{"compound": "Ge(SO3)2", "space_group": "P21/c", "system": "holes", "method": "HSE06+SOC", "remark": "The holes are so heavy that they may hop rather than move in bands, which the calculation assumes", "Seebeck coefficient at 300 K and a carrier concentration of 1e+18 cm⁻³ [μV/K]": 814, "Seebeck coefficient at 300 K and a carrier concentration of 1e+19 cm⁻³ [μV/K]": 615, "Seebeck coefficient at 300 K and a carrier concentration of 1e+20 cm⁻³ [μV/K]": 417, "Seebeck coefficient at 300 K and a carrier concentration of 1e+21 cm⁻³ [μV/K]": 220}
{"compound": "BaZrF6", "space_group": "P21/c", "system": "at 300 K", "method": "r²SCAN", "κ_ph [W m-1 K-1]": 1.0, "κ_L (isotopically pure) [W m-1 K-1]": 1.0, "phonon thermal conductivity for a grain size of 100 nm [W m-1 K-1]": 0.98, "lattice thermal diffusivity [mm²/s]": 0.42, "volumetric heat capacity at constant volume [MJ/(m³ K)]": 2.50, "C_v-weighted anharmonic phonon linewidth as % of frequency": 5.2}
{"compound": "monoclinic Ag₂SiF₆", "space_group": "C2/m", "system": "conduction-band electrons", "method": "r2SCAN+SOC", "Seebeck coefficient at 300 K and a carrier concentration of 1e+18 cm⁻³ [μV/K]": -419, "Seebeck coefficient at 300 K and a carrier concentration of 1e+19 cm⁻³ [μV/K]": -227, "Seebeck coefficient at 300 K and a carrier concentration of 1e+20 cm⁻³ [μV/K]": -76}
{"compound": "CaMnSi2O6", "space_group": "C2/c", "system": "at 600 K", "method": "r2SCAN+U", "κ_ph [W m-1 K-1]": 3.1, "κ_L (isotopically pure) [W m-1 K-1]": 3.1, "phonon thermal conductivity for a grain size of 100 nm [W m-1 K-1]": 2.8, "lattice thermal diffusivity [mm²/s]": 0.98, "volumetric heat capacity at constant volume [MJ/(m³ K)]": 3.16, "C_v-weighted anharmonic phonon linewidth as % of frequency": 3.9}
{"compound": "La2OSe2", "space_group": "Pnma", "method": "r2SCAN+rVV10", "1D u_rms(La) at 298 K [angstrom]": 0.090, "1D u_rms(O) at 298 K [angstrom]": 0.092, "1D u_rms(Se) at 298 K [angstrom]": 0.100}
{"compound": "orthorhombic MgB₂C₂", "space_group": "Pnnm", "system": "conduction-band electrons", "method": "HSE06+SOC", "maximum power factor divided by relaxation time at 300 K [×10¹⁰ W/(m K² s)]": 20, "maximum power factor divided by relaxation time at 600 K [×10¹⁰ W/(m K² s)]": 74, "maximum power factor divided by relaxation time at 900 K [×10¹⁰ W/(m K² s)]": 130}
{"compound": "ZnInAsTe", "space_group": "R3m", "system": "at 600 K", "method": "r2SCAN+rVV10", "phonon thermal conductivity in the a direction inside one 100 nm grain [W m-1 K-1]": 3.2, "intragrain lattice thermal conductivity along b for a grain size of 100 nm [W m-1 K-1]": 3.2, "intragranular κ_lat along the c axis (grain size 100 nm) [W m-1 K-1]": 2.5}
{"compound": "Li2Mg2Si4O11", "space_group": "P-1", "method": "r²SCAN", "Fröhlich α (electrons)": 2.71, "polaronic binding energy of a conduction electron [meV]": 197, "polaron mass for electrons [m₀]": 0.86, "hole Fröhlich coupling constant": 13.2, "mean longitudinal optical phonon energy [meV]": 70}
{"compound": "BaGe2O5", "space_group": "Cmce", "system": "holes", "method": "r2SCAN+SOC", "Seebeck coefficient at 900 K and a carrier concentration of 1e+18 cm⁻³ [μV/K]": 781, "Seebeck coefficient at 900 K and a carrier concentration of 1e+19 cm⁻³ [μV/K]": 582, "Seebeck coefficient at 900 K and a carrier concentration of 1e+20 cm⁻³ [μV/K]": 384, "Seebeck coefficient at 900 K and a carrier concentration of 1e+21 cm⁻³ [μV/K]": 191}
{"compound": "ZrRhAs", "space_group": "F-43m", "method": "r²SCAN", "mean longitudinal optical phonon energy [meV]": 32}
{"compound": "rhombohedral ScMg₂BiO₆", "space_group": "R3", "method": "r²SCAN", "ordinary refractive index": 2.098, "refractive index for polarisation parallel to the c-axis": 2.075}
{"compound": "hexagonal BeLiSb", "space_group": "P6₃mc", "method": "r²SCAN", "specific heat at constant volume at 298 K [kJ/(kg K)]": 0.464}